Simulation summary

formula	symmetry	case	method	remark	result
CH2CHOH* on Ir(111)	-	-	detailed balance with unit sticking on optB88-vdW//rev-vdW-DF2	the same calculation in rev-vdW-DF2 missed its lab check on binding energies	log10 k_des(200 °C) in s⁻¹ 3.3; log10 k_des(300 °C) in s⁻¹ 6.0; log10 k_des(400 °C) in s⁻¹ 7.8
amorphous 1:1:2 indium-gallium-zinc oxide	-	In atom (bonded to 5 O; 2.55 Å from the defect) at an O vacancy (charge +2; the missing O was bonded to 2 In and 2 Zn; nearest metals Zn at 1.7 Å, In at 2.6 Å, Ga at 3.0 Å, Zn at 3.1 Å and Zn at 3.2 Å)	r2SCAN	not checked against measurements; a learned potential made the glass; includes a lasting rearrangement of the glass; without the cell's charged background, about 0.2 eV higher per unit of positive charge; with the core hole its sign may differ	In 1s binding energy shift in the initial-state approximation, relative to the In mean in the pristine film 0.72 eV; initial-state contribution to the In 1s binding energy shift, referenced to the same atom with no defect present 0.91 eV
OH-terminated amorphous HfO2 (6.7 OH nm⁻²)	-	reaction AsH3 → AsH2* + H* (with the H going to the surface's O), supercell area of 1.19 nm²	r2SCAN+rVV10	one patch of a glass that a learned potential made; other bonds change too	d_TS(H–O) of the bond formed in the reaction 1.27 Å; d_TS(As–Hf) of the bond formed in the reaction 2.94 Å; As–H separation at the saddle point for the bond that breaks 1.80 Å; lower bound on ν_imag of the transition state 836 cm^-1; ΔZPE‡ relative to the separated reactants -0.02 eV
ZrCl4 adsorbed on Si-terminated ZrSi2(021) (axes c < a < b)	-	-	r2SCAN+rVV10//rev-vdW-DF2	the same calculation in rev-vdW-DF2 missed its lab check	E_ads (negative if bound) -1.64 eV; ΔE_f (vs. Zr(s), HCl(g), H2(g)) -7.47 eV
gas-phase dissociative ionization e⁻ + PH(OMe) → PH + OCH3⁺ (rearranged) + 2 e⁻	-	-	CCSD(T)//ωB97X-D3(BJ)	not checked against measurements	E_th (thermochemical, 0 K) 10.46 eV
a free-standing (110) film of 6 cation layers cut from tetragonal (P42/nmc) Hf0.5Zr0.5O2	-	indexed on a 3.6 × 3.6 × 5.2 Å cell, Hf and Zr in alternate planes, at -1.5% biaxial strain, bare	HSE06 on r2SCAN+rVV10 geometries	this method missed its lab check; it may have no barrier to the lower form; only metastable; the k-mesh can miss a band edge	IE from the bulk valence band edge (two-face mean) 8.98 eV
an isolated pair of neutral He and Cu atoms	-	lowest electronic state found, relative to the separate atoms	scalar-relativistic r2SCAN	not checked against measurements	pair interaction energy at an interatomic distance of 0.6 Å 70.19 eV; pair interaction energy at an interatomic distance of 0.7 Å 41.32 eV; pair interaction energy at an interatomic distance of 0.8 Å 24.38 eV; pair interaction energy at an interatomic distance of 0.9 Å 14.34 eV; pair interaction energy at an interatomic distance of 1 Å 8.424 eV; pair interaction energy at an interatomic distance of 1.1 Å 4.983 eV
α-cristobalite SiO2(101) surface with 4.9 single silanol groups per nm²	-	Hf atom (in C6H18HfN3; bonded to 3 N, and to 2 O of the surface) of the adsorbed product of the step O-Hf(NEtMe)3* + NH3 → O-Hf(NH2)(NEtMe)2* + HNEtMe (earlier: Hf(NEtMe)4 binds at O-H and loses NEtMe as HNEtMe), surface coverage 0.61 nm⁻²	r2SCAN ΔSCF on r2SCAN+rVV10 geometries	not checked against measurements; the product may have lower forms; less sure for a transition metal in a compound	chemical shift of the Hf 4f7/2 binding energy relative to hafnium bonded to 4 nitrogen atoms in gaseous tetrakis(ethylmethylamido)hafnium 0.91 eV; initial-state part of the Hf 4f7/2 shift (relative to Hf bonded to 4 N in gaseous Hf(NEtMe)4) 1.19 eV; final-state (screening) part of the Hf 4f7/2 shift (relative to Hf bonded to 4 N in gaseous Hf(NEtMe)4) -0.28 eV
amorphous 10:1:1 indium-gallium-zinc oxide	-	O atom (bonded to 4 In; 3.66 Å from the defect) at interstitial H (charge -1; as a hydroxyl; nearest metals In at 2.6 Å, Ga at 2.6 Å, Ga at 2.8 Å, In at 2.8 Å and In at 3.1 Å)	LAK on r2SCAN geometries	such values missed their lab check; a learned potential made the glass; it may ionize in a larger cell; metals trap two of the electrons, and in HSE06 such forms are almost never as stable as charge +1; includes a lasting rearrangement of the glass	¹⁷O C_Q 2.18 MHz
Br/Si(100)-(2×1) with Br-Si-Si-Br dimers	-	etch step (*Si)2(*SiBr)SiBr + HCl(g) → (*Si)2SiBrCl + *SiHBr (HCl breaking the Si-Si dimer bond), in-plane cell area of 1.18 nm²	r2SCAN+rVV10	-	zero-point vibrational energy (ZPVE) correction to the barrier height from the adsorbed state -0.03 eV; ΔZPE (separated reactants → TS) -0.02 eV; ZPE correction to E_ads (before reaction) 0.01 eV; zero-point vibrational energy (ZPVE) contribution to the reaction energy from isolated reactants to product 0.06 eV
germanium (Ge)	Fd-3m	under uniaxial tension along [211], all other stress components relaxed	r2SCAN	on a coarse k-mesh that may miss the band edges	E_g at σ_max(r2SCAN) 0.00 eV
Ca2Zn3Sn6	Cmcm	r2SCAN structure, axes c < a < b	PBEsol + Boltzmann transport with a constant mean free path	not checked against measurements	orbital MR (B ⊥ I, Bλ = 100 T nm, three-axis average) 9.6 %; orbital MR (B ⊥ I, Bλ = 1000 T nm, three-axis average) 180 %; longitudinal Lorentz-force magnetoresistance Δρ/ρ_0 (three-axis mean, B × mean free path = 100 T nm) 4.6 %; longitudinal Lorentz-force magnetoresistance Δρ/ρ_0 (three-axis mean, B × mean free path = 1000 T nm) 55 %
a single Rh adatom on bare wurtzite ZnO(10-10)	-	unreacted with the surface	PBEsol	the same calculation in r2SCAN+rVV10 missed its lab check	E_bind vs. free atom (> 0 if bound) 2.75 eV
4H-SiC	P63mc	Na on C's site, 4H polytype, hexagonal (h) C site, charge +3, Na relaxed off the site, like an interstitial beside a vacancy, no free-carrier scattering, 1e20 defects/cm³	r2SCAN + T-matrix and Boltzmann transport	this method missed its lab check on dopants that give free carriers; the defect's scattering is probably a little low	mean inverse phonon lifetime at 2 THz from defect-induced force-constant changes alone 2.1 ns⁻¹; mean inverse phonon lifetime at 3 THz from defect-induced force-constant changes alone 57 ns⁻¹; mean inverse phonon lifetime at 4 THz from defect-induced force-constant changes alone 250 ns⁻¹; mean inverse phonon lifetime at 6 THz from defect-induced force-constant changes alone 64 ns⁻¹; mean inverse phonon lifetime at 8 THz from defect-induced force-constant changes alone 150 ns⁻¹; mean inverse phonon lifetime at 12 THz from defect-induced force-constant changes alone 150 ns⁻¹
Cr3Si-type trimolybdenum silicide	-	Fuchs–Sondheimer p = 0, no grain-boundary scattering, averaged over orientations	r2SCAN + a Boltzmann size-effect model	not checked against measurements; its bulk resistivity comes from a calculation that missed its lab check	electrical resistivity as a 5 nm thin film at 295 K 22.0 μΩ·cm; electrical resistivity as a 10 nm thin film at 295 K 17.5 μΩ·cm; electrical resistivity as a 20 nm thin film at 295 K 15.1 μΩ·cm; electrical resistivity as a 50 nm thin film at 295 K 13.8 μΩ·cm
near-interface V_N, Si3N4 on the polar faces of Al0.25Ga0.75N	-	1.2 Å into the amorphous Si3N4 from interface 1, the metal face, (0001), of Al0.25Ga0.75N against Si3N4, at a site bonded to 1 Ga + 2 Si	HSE06	one site in one model	total spin magnetization in charge state 0 1 Bohr magnetons; minimum Si-Ga distance across the vacancy (q = 0) 2.56 Å; highest Hirshfeld atomic spin density, on Si, q = 0 0.29 Bohr magnetons